DFT results

Sc3RuSi3 (C2/m) | r2SCAN | 400–700 nm absorption cross section per volume of a sphere in water in the small-particle limit: 13 μm²/μm³ | 700–1350 nm absorption cross section per volume of a sphere in water in the small-particle limit: 7.1 μm²/μm³
Co3 Y1 Zr2 (P4/mmm, No. 123) | r2SCAN | 400–700 nm absorption cross section per volume of a sphere in water in the small-particle limit: 11 μm²/μm³ | 700–1350 nm absorption cross section per volume of a sphere in water in the small-particle limit: 7.3 μm²/μm³
Hf1 O1 Zr1 (P3m1, No. 156) | r2SCAN | 400–700 nm absorption cross section per volume of a sphere in water in the small-particle limit: 17 μm²/μm³ | 700–1350 nm absorption cross section per volume of a sphere in water in the small-particle limit: 4.9 μm²/μm³
Ag1 La3 Pd8 (R3m, No. 160) | r2SCAN | 400–700 nm absorption cross section per volume of a sphere in water in the small-particle limit: 14 μm²/μm³ | 700–1350 nm absorption cross section per volume of a sphere in water in the small-particle limit: 4.4 μm²/μm³
YScAu2 (P4/mmm) | r2SCAN | 400–700 nm absorption cross section per volume of a sphere in water in the small-particle limit: 27 μm²/μm³ | 700–1350 nm absorption cross section per volume of a sphere in water in the small-particle limit: 8.1 μm²/μm³
As2 Ca1 Pd5 (Immm, No. 71) | r2SCAN | 400–700 nm absorption cross section per volume of a sphere in water in the small-particle limit: 22 μm²/μm³ | 700–1350 nm absorption cross section per volume of a sphere in water in the small-particle limit: 7.3 μm²/μm³
SrAu10Ge2 (Fmmm) | r2SCAN | 400–700 nm absorption cross section per volume of a sphere in water in the small-particle limit: 20 μm²/μm³ | 700–1350 nm absorption cross section per volume of a sphere in water in the small-particle limit: 3.3 μm²/μm³
Pd2 Pt1 Ti1 (Cmcm, No. 63) | r2SCAN | 400–700 nm absorption cross section per volume of a sphere in water in the small-particle limit: 7.7 μm²/μm³ | 700–1350 nm absorption cross section per volume of a sphere in water in the small-particle limit: 2.0 μm²/μm³
Pd1 Rh4 Ta5 (P4/mmm, No. 123) | r2SCAN | 400–700 nm absorption cross section per volume of a sphere in water in the small-particle limit: 12 μm²/μm³ | 700–1350 nm absorption cross section per volume of a sphere in water in the small-particle limit: 5.5 μm²/μm³
Ga1 Hf2 Pd9 (P4/mmm, No. 123) | r2SCAN | 400–700 nm absorption cross section per volume of a sphere in water in the small-particle limit: 8.8 μm²/μm³ | 700–1350 nm absorption cross section per volume of a sphere in water in the small-particle limit: 2.6 μm²/μm³
Ba2Pd4Zn3Ga (P-4m2) | r2SCAN | 400–700 nm absorption cross section per volume of a sphere in water in the small-particle limit: 28 μm²/μm³ | 700–1350 nm absorption cross section per volume of a sphere in water in the small-particle limit: 5.4 μm²/μm³
Cu1 Er1 P2 (Pnma, No. 62) | r2SCAN | 400–700 nm absorption cross section per volume of a sphere in water in the small-particle limit: 10 μm²/μm³ | 700–1350 nm absorption cross section per volume of a sphere in water in the small-particle limit: 4.4 μm²/μm³
P1 Sc4 Te3 (Cmmm, No. 65) | r2SCAN | 400–700 nm absorption cross section per volume of a sphere in water in the small-particle limit: 14 μm²/μm³ | 700–1350 nm absorption cross section per volume of a sphere in water in the small-particle limit: 10 μm²/μm³
CeAgSb2 (P4/nmm) | r2SCAN+rVV10 | 400–700 nm absorption cross section per volume of a sphere in water in the small-particle limit: 14 μm²/μm³ | 700–1350 nm absorption cross section per volume of a sphere in water in the small-particle limit: 6.3 μm²/μm³
Ag3 Al1 Bi3 S8 (R-3m, No. 166) | r2SCAN | 400–700 nm absorption cross section per volume of a sphere in water in the small-particle limit: 5.9 μm²/μm³ | 700–1350 nm absorption cross section per volume of a sphere in water in the small-particle limit: 3.8 μm²/μm³
Rh2 Ta1 Y1 (P4/mmm, No. 123) | r2SCAN | 400–700 nm absorption cross section per volume of a sphere in water in the small-particle limit: 14 μm²/μm³ | 700–1350 nm absorption cross section per volume of a sphere in water in the small-particle limit: 5.7 μm²/μm³